## beta-Si3N4, phosphorus on the silicon site, charge 0, spin 1/2, about C1 symmetry, nucleus: Si with 4 N at 1.72 to 1.74 Å, 3.15 Å from the atom with the most spin
DD-PBE0 on HSE06 geometries results
remark: this charge is never the stable one
atomic spin population (Voronoi partitioning): 0.039 electrons

## wurtzite GaN (space group P63mc), Si on N's site, charge 0, Cs but nearly C3v symmetry, local vibrational mode: the 2nd highest of 3, in a phonon gap
r2SCAN results
remark: its lab check passed, but had no case like this
isotopic shift Δν in the harmonic approximation (³⁰Si relative to ²⁸Si at the Si atom of the defect): -9.2 cm⁻¹

## CH2 adsorbed on hydroxylated monoclinic HfO2(-111), with 2.3 terminal OH and 2.3 bridging OH per nm², coverage 0.76 per nm², intact
r2SCAN+rVV10 results
remark: at best metastable, as a reacted form is lower in r2SCAN+rVV10; a bond of the surface opens
length of the shortest adsorbate-to-surface C-Hf bond: 2.26 Å
length of the shortest adsorbate-to-surface C-O bond: 1.48 Å
largest Δd(C-H) on adsorption: 0.018 Å

## O-deficient orthorhombic Pca2_1 Hf0.5Zr0.5O2 with uncompensated vacancies on 4.69% of the O sites, stress-free, one quasi-random Hf16Zr16O61 cell, single domain, axis 1 the long one and 3 along the polarization as counted from fluorite
LDA results
remark: not checked against measurements
elastic stiffness constant C44: 90 GPa
elastic stiffness constant C55: 98 GPa
elastic stiffness constant C66: 137 GPa

## the reaction AlCl2* → AlCl* + Cl* on W(110)
harmonic transition-state theory on rev-vdW-DF2 results
remark: this method missed its lab check on barriers; a pose with a barely broken bond is lower
log10 of the forward rate coefficient in s⁻¹ at 200 °C: 12.8
log10 of the forward rate coefficient in s⁻¹ at 300 °C: 12.9
log10 of the forward rate coefficient in s⁻¹ at 400 °C: 12.9

## amorphous InGaZnO4 of low density (4.75 g/cm³), In atom (with a share of the trapped electrons; neighbours O at 2.21, 2.24 and 2.26 Å; nearest metal Zn at 2.76 Å; 3.15 Å from the defect) at interstitial H (charge -1; as a hydroxyl; nearest metals In at 2.6 Å, Zn at 2.7 Å, In at 2.7 Å, Ga at 3.0 Å and Ga at 3.1 Å)
r2SCAN results
remark: such values missed their lab check, which had only other elements; a learned potential made the glass; metals trap two of the electrons, and in HSE06 such forms are almost never as stable as charge +1
C_Q(¹¹⁵In): -376 MHz
ηQ: 0.79

## single iron atom on free-standing graphene with a four-atom vacancy centred on one C with its three neighbours, its 6 edge atoms each bonded to one H, where it lands
r2SCAN+rVV10 results
remark: the spin state depends on the k-mesh
atomic moment of iron by Hirshfeld analysis: 2.81 μB
net spin moment: 2 μB

## Al(CH3)3I on Al-terminated Al3Ti(110)
rev-vdW-DF2 results
remark: this method missed its lab check
ΔEf [Al(s), CH4(g), HI(g), H2(g) reference]: -0.14 eV

## gas-phase abstraction Ru(CH3)Cp(CO)2 + OH → Ru(CH2)Cp(CO)2 + H2O
collision theory for hard spheres 5 Å across results
remark: not checked against measurements; no saddle was found, and the real rate may be far lower
log10 of the upper-bound bimolecular rate constant in cm³/(molecule·s) at 100 °C (high-pressure limit): -9.3
log10 of the upper-bound bimolecular rate constant in cm³/(molecule·s) at 200 °C (high-pressure limit): -9.2
log10 of the upper-bound bimolecular rate constant in cm³/(molecule·s) at 300 °C (high-pressure limit): -9.2
log10 of the upper-bound bimolecular rate constant in cm³/(molecule·s) at 400 °C (high-pressure limit): -9.1

## gas-phase reaction [BH2Et]2 → 2 BH2Et
ωB97M-V//PBE0-D3(BJ) results
remark: not checked against measurements
dissociation enthalpy at 298 K: 130.3 kJ mol⁻¹
Gibbs free energy of reaction at 298 K and 1 bar: 71 kJ mol⁻¹
Gibbs free energy of reaction at 500 K and 1 bar: 30 kJ mol⁻¹
Gibbs free energy of reaction at 700 K and 1 bar: -12 kJ mol⁻¹

## O-deficient orthorhombic Pca2_1 Hf0.75Zr0.25O2 with uncompensated vacancies on 1.56% of the O sites, stress-free, one quasi-random Hf24Zr8O63 cell
r2SCAN results
remark: not checked against measurements
Hill-averaged bulk modulus: 214 GPa
shear modulus (Voigt–Reuss–Hill average): 114 GPa

## Sn-doped GaAs (F-43m, 6.9×10²⁰ cm⁻³, 3.12% of Ga sites substituted), periodic array of neutral dopants, at the undoped r2SCAN lattice, no spin-orbit coupling
LAK on r2SCAN geometries results
remark: not checked against measurements
VBM energy of the doped crystal relative to the pristine VBM, after alignment at the host cores: -0.041 eV
unfolded spectral weight of the valence band maximum: 100 %
Sn contribution to the valence band maximum: 0.9 %
shift of the conduction band minimum on doping, referenced to the host atomic cores: -0.093 eV
Bloch spectral weight of the CB edge: 86 %
CBM weight on Sn: 6.3 %